Simulation summary

| Compound | Space group | experiment | Method | Band gap by HSE06 [eV] |
|---|---|---|---|---|
| tetragonal LiFeSe₂ | I4̄2d | - | HSE06 | 2.18 |
| rhombohedral AgNiF₃ | R3̄ | - | HSE06 | 3.50 |
| Fe3VO6 | Pna21 | - | HSE06 | 1.82 |
| rock-salt MnO | Fm-3m | band gap 3.6 eV (298 K) | HSE06 | 2.90 |
| monoclinic LiFeTiO₄ | Cm | - | HSE06 | 2.83 |
| monoclinic Fe₃CrO₆ | Pc | - | HSE06 | 3.23 |
| monoclinic LiMn₃Fe₂S₆ | C2 | - | HSE06 | 1.37 |
| tetragonal Ba₃Fe₂O₆ | I4/mmm | - | HSE06 | 3.02 |
| CsRuO3 | P-6m2 | - | HSE06 | 2.52 |
| CsMnFeF6 | Imma | - | HSE06 | 1.83 |
| EuHf(BO3)2 | R-3 | - | HSE06 | 3.34 |
| rhombohedral TaBS | R3m | - | HSE06 | 0.00 |